According to vdW-DF3-opt1, intermetallic Hf<sub>4</sub>Ru<sub>5</sub>Zn [P4/mmm] has an energy of formation of -0.66 eV/atom.